When a single Cl-for-O substitution in an amorphous oxide with cation composition In:Ga:Zn = 2:3:1 (on O site, pre-defect bond distances to Ga/In/In = 1.83/2.01/2.33 Å) is calculated with DD-PBE0 (remark: a learned potential made the glass; not checked against measurements; one site in one model), the reaction energy for filling the oxygen vacancy with ½Cl2 (charge state 0 → +1, Fermi level at the CBM, negative if favorable) is 0.10 eV and the reaction energy for filling the oxygen vacancy with ½Cl2 (charge state +2 → +1, Fermi level at the CBM, negative if favorable) is -2.63 eV. When H hopping between interstitial positions in V2AlC (vanadium aluminium carbide) (P6_3/mmc) is calculated with DFT-r2SCAN (remark: not checked against measurements), the classical (001) in-plane migration barrier (no ZPE) is 0.40 eV and the zero-point-corrected activation energy for migration in the (001) plane is 0.44 eV. When interstitial C next to interstitial O in 4H-SiC (P63mc) (4H polytype, charge 0, C1 symmetry, local vibrational mode: the 3rd highest of 6, shared by the defect's C and O) is calculated with DFT-r2SCAN, the Δω_harm (¹²C→¹³C at defect C) is -3.9 cm^-1, the ν_harm(¹⁸O) − ν_harm(¹⁶O) for isotopic substitution of the defect O is -26.8 cm^-1 and the ¹²C→¹³C isotope shift of the harmonic frequency for one C atom 1.48 Å from the defect's O is -7.5 cm^-1. When an O atom (neighbours Ga at 1.84 Å (which has 3 O), Ga at 1.85 Å (4 O), Zn at 2.05 Å (5 O); 3.24 Å from the defect) at an O vacancy (charge +1; the missing O was bonded to 2 Ga and 1 Zn; nearest metals Ga at 1.8 Å, Zn at 2.0 Å, Ga at 2.7 Å, Ga at 3.2 Å and Ga at 3.7 Å) in amorphous gallium-zinc oxide (5:1 Ga:Zn) is calculated with HSE06 on r²SCAN geometries (remark: a learned potential made the glass; this form is never the stable one in HSE06), the s-orbital spin population in the atom's PAW sphere is 0.005 electrons and the p-electron spin moment of the atom within its PAW sphere is 0.042 electrons. We ran scalar-relativistic r²SCAN on an isolated B⁰–Rb⁰ atom pair (lowest-lying state found, measured from the free-atom dissociation limit) (remark: not checked against measurements) and found that its V(r = 1.5 Å) is 5.937 eV, its V(r = 1.6 Å) is 4.040 eV, its V(r = 1.8 Å) is 1.659 eV, its V(r = 2 Å) is 0.305 eV, its V(r = 2.2 Å) is -0.462 eV and its V(r = 2.4 Å) is -0.850 eV. When a freestanding [111]-oriented nanowire, 0.47 nm in diameter, of Ag (metallic silver) (Fm-3m) (7 atoms per unit cell, T = 300 K, transport along the wire axis) is calculated with DFT-r2SCAN (remark: not checked against measurements; magnetic here, unlike the bulk, perhaps spuriously; another spin state competes; very sensitive to the Fermi level), the ballistic conductance at -0.2 eV relative to the Fermi level is 1.40 G₀, the ballistic conductance at -0.1 eV relative to the Fermi level is 1.73 G₀, the ballistic conductance at +0.1 eV relative to the Fermi level is 1.01 G₀ and the ballistic conductance at +0.2 eV relative to the Fermi level is 1.13 G₀. We ran LAK on r²SCAN geometries on an O atom (bonded to 3 In and 1 Zn; 3.67 Å from the defect) at interstitial H (charge +1; as a hydroxyl; nearest metals Zn at 2.5 Å, Zn at 2.6 Å, Zn at 2.6 Å, Zn at 2.7 Å and Zn at 2.7 Å) in amorphous indium-zinc oxide (1:1 In:Zn) (remark: such values missed their lab check; a learned potential made the glass; the structure isn't a minimum in HSE06; includes a lasting rearrangement of the glass) and found that its ¹⁷O C_Q is 2.96 MHz. When the gas-phase dissociation VO(OMe)2⁻ → V(OMe)2⁻ + O is calculated with ωB97M-V//ωB97X-D3(BJ) (remark: not checked against measurements; unsure, as CCSD(T) disagrees), the dissociation energy (T = 0 K) is 6.64 eV. We ran RPBE + transition-state theory with r²SCAN vibrations on the Al adatom on Al-terminated L12 Al3Sc(210) (ideal bulk truncation, energetically most favorable termination) (remark: the same calculation in r2SCAN missed its lab check on pure metals' adatoms; this ideal face wouldn't be stable in equilibrium) and found that its log10 of the defect diffusivity perpendicular to [001] in cm²/s at 300 °C is -14.4. We ran ωB97X-D3(BJ) on gaseous SbH2I⁺ (doublet, cation of: dihydridoiodoantimony) and found that its ZPE correction is 0.383 eV. When Cl in place of one Mo atom 3.1 Å below the Si-terminated tetragonal MoSi2(112) surface (Cl relaxes off the site) is calculated with BEEF-vdW on rescaled rev-vdW-DF2 geometries (remark: the same calculation in rev-vdW-DF2 missed its lab check on pure metals), the E_sub (Cl from HCl(g) − ½H2(g), Mo to Mo(s)) is 5.95 eV and the impurity segregation energy, E(this site) − E(same site type 5.0 Å deep) is -0.96 eV. We ran r²SCAN+rVV10//rev-vdW-DF2 on the reaction Ta(N(CH3)2)3N* + H* → Ta(N(CH3)2)2N* + HN(CH3)2* on N-terminated ε-TaN(10-11) (remark: this method puts whole depositions too far uphill) and found that its reaction energy with each species adsorbed separately is -0.20 eV.